Calculated properties

According to PW91, a neutral As-on-Li antisite in LiCoAs (P4/nmm) (24-atom cell) has a density of electronic states g(E) within roughly 0.4 eV on either side of the Fermi level of 0.628 states/eV per atom, a DOS spin polarization near E_F of 8.56 %, a M_tot per cell of 1.309 μB and a largest local magnetic moment (spin contribution) of 0.163 μB.
At the PET-OMat-S (machine-learned potential) level, a neutral Sr-on-Bi antisite in Sr4Bi3 (I-43d) (28-atom cell, Bi-rich) shows an energy of formation of 2.73 eV.
According to DFT (LDA), the (100) face of BaNi2PAs (I4mm, tetragonal) (7.9 Å slab) (remark: doubtful: it includes the strain energy of another functional's geometry) has a specific surface energy of 0.96 J/m².
According to rev-vdW-DF2, the (111) face of CaF2-type NiSi2 (15.6 Å slab) has a density of electronic states g(E) within roughly 0.2 eV on either side of the Fermi level of 0.315 states/eV per atom.
At the DFT (LDA) level, a neutral O interstitial in Ga6P5As (P3m1) (36-atom cell, from the pure elements) (remark: doubtful: it includes the strain energy of another functional's geometry) shows an energy of formation of -1.65 eV.
At the r2SCAN+rVV10 level, Zn_Sb in BiSbSeTe2 (R3m, rhombohedral) (1 of 7 replaced) (remark: doubtful: it includes the strain energy of another functional's geometry) shows a ΔE_sub of 0.23 eV.
According to DFT (LDA), the (10-10) face of CaMgS2 (R-3m, rhombohedral) (5.6 Å slab) has a specific surface energy of 1.14 J/m².
According to DFT (LDA), Al_In^0 in Al2InN3 (Cmc21, orthorhombic) (48-atom supercell, elemental reference states) (remark: doubtful: it includes the strain energy of another functional's geometry) has an energy of formation of -2.24 eV.